First-principles data

- tetragonal TiW₂Al₅ (space group P4/mmm), uniaxial [110] strain of -0.5%: r²SCAN near-Fermi-level density of states (DOS, window half-width ≈ 0.2 eV) 0.525 states/eV per atom, energy difference ΔE with respect to the unstrained lattice 0.354 meV per atom, axial stress under uniaxial loading (tensile positive) -1.363 GPa
- monoclinic TiNi₂Al₅ (space group P2/m): rMS-RPBEl near-Fermi-level density of states (DOS, window half-width ≈ 0.2 eV) 0.574 states/eV per atom
- V5MoC4 (space group P4/m): LDA near-Fermi-level density of states (DOS, window half-width ≈ 0.2 eV) 0.506 states/eV per atom
- monoclinic Pt₃Ag₇ (space group C2/m): v2-sregTM near-Fermi-level density of states (DOS, window half-width ≈ 0.2 eV) 0.357 states/eV per atom
- Cd6Au (space group R-3), on the lattice of Cd6Cu: r2SCAN-L near-Fermi-level density of states (DOS, window half-width ≈ 0.2 eV) 0.275 states/eV per atom
- Sc4Te3Se (space group Cmmm): SCAN near-Fermi-level density of states (DOS, window half-width ≈ 0.2 eV) 0.619 states/eV per atom
- tetragonal AgCu₂I₄ (space group P4̄2m), 1 GPa: PBEsol near-Fermi-level density of states (DOS, window half-width ≈ 0.2 eV) 0.670 states/eV per atom
- orthorhombic ordered Ta₀.₅Nb₀.₅ (space group Pmm2): AM05 near-Fermi-level density of states (DOS, window half-width ≈ 0.2 eV) 1.403 states/eV per atom
- tetragonal Rh₂CuAl₃ (space group P4/mmm): r²SCAN near-Fermi-level density of states (DOS, window half-width ≈ 0.2 eV) 0.225 states/eV per atom, Hill-averaged shear modulus G_H 97.77 GPa, E_Hill 249.2 GPa, elastic stiffness c11 299.3 GPa, elastic stiffness c12 129.7 GPa, elastic stiffness c13 135.8 GPa
- Hf3Sn2 (space group P4/mbm): PBEsol near-Fermi-level density of states (DOS, window half-width ≈ 0.2 eV) 0.723 states/eV per atom, Hill-averaged shear modulus G_H 67.19 GPa, E_Hill 170.5 GPa, elastic stiffness c11 210.9 GPa, elastic stiffness c12 82.70 GPa, elastic stiffness c13 88.81 GPa
- orthorhombic NbW₅Mo (space group Fmm2), under biaxial strain of +2.25% in the (001) plane: MS-B86bl near-Fermi-level density of states (DOS, window half-width ≈ 0.2 eV) 0.433 states/eV per atom
- CrVZrN3 (space group P3m1), +1.5% biaxial strain in the (0001) plane, other dimensions held: r²SCAN near-Fermi-level density of states (DOS, window half-width ≈ 0.2 eV) 0.451 states/eV per atom, spin polarization P close to the Fermi level 54.13 %, maximum site-projected spin moment 2.598 Bohr magnetons
- tetragonal LaCuGa₃ (space group I4mm): r²SCAN near-Fermi-level density of states (DOS, window half-width ≈ 0.2 eV) 0.298 states/eV per atom
- orthorhombic Cu₂CdGeSe₂Te₂ (space group Fmm2), uniaxial [100] strain of -0.8%: BEEF-vdW near-Fermi-level density of states (DOS, window half-width ≈ 0.2 eV) 0.084 states/eV per atom, energy difference ΔE with respect to the unstrained lattice 0.301 meV per atom, axial stress under uniaxial loading (tensile positive) -0.411 GPa
- hexagonal Ta₂HfC (space group P6₃/mmc), 15 GPa: LDA near-Fermi-level density of states (DOS, window half-width ≈ 0.2 eV) 0.850 states/eV per atom
- tetragonal BaCuAg₂In (space group I4mm), +3% [001] uniaxial strain, lateral dimensions fixed: r²SCAN near-Fermi-level density of states (DOS, window half-width ≈ 0.2 eV) 0.504 states/eV per atom, energy difference ΔE with respect to the unstrained lattice 4.400 meV per atom, axial stress under uniaxial loading (tensile positive) 1.903 GPa
- tetragonal Fe₄CoPdMn₂ (space group I4/mmm): r²SCAN near-Fermi-level density of states (DOS, window half-width ≈ 0.2 eV) 0.547 states/eV per atom, spin polarization P close to the Fermi level -15.68 %, maximum site-projected spin moment 3.032 Bohr magnetons
- tetragonal ordered Ta₀.₂Nb₀.₈Mo (space group P4/mmm): GAM (remark: doubtful) near-Fermi-level density of states (DOS, window half-width ≈ 0.2 eV) 0.787 states/eV per atom
- rhombohedral Sn₂PSe₂ (space group R3̄m), uniaxial [112̄0] strain of -1.6%: rev-vdW-DF2 near-Fermi-level density of states (DOS, window half-width ≈ 0.2 eV) 0.266 states/eV per atom, energy difference ΔE with respect to the unstrained lattice 1.780 meV per atom, axial stress under uniaxial loading (tensile positive) -1.517 GPa
- hexagonal CaPdSb (space group P6₃/mmc): MS1 near-Fermi-level density of states (DOS, window half-width ≈ 0.2 eV) 0.836 states/eV per atom
- tetragonal FeIr₂Zn (space group P4/mmm): SOGGA (remark: not the ground state) near-Fermi-level density of states (DOS, window half-width ≈ 0.2 eV) 0.867 states/eV per atom, mean Fermi speed 3.919 10⁵ m/s, spin polarization P close to the Fermi level 17.89 %, Hill-averaged shear modulus G_H 116.6 GPa, E_Hill 303.5 GPa, elastic stiffness c11 448.6 GPa
- trigonal Pt₂Co₃Si₄ (space group P3m1): AM05 near-Fermi-level density of states (DOS, window half-width ≈ 0.2 eV) 0.589 states/eV per atom
- tetragonal Zr₄W (space group I4/m), lattice fixed to that of Ta₄W: HSE06 near-Fermi-level density of states (DOS, window half-width ≈ 0.2 eV) 0.831 states/eV per atom
- rhombohedral Rh₂Pd₃ (space group R3̄m), +1.6% [11̄00] uniaxial strain, lateral dimensions fixed: WC near-Fermi-level density of states (DOS, window half-width ≈ 0.2 eV) 1.718 states/eV per atom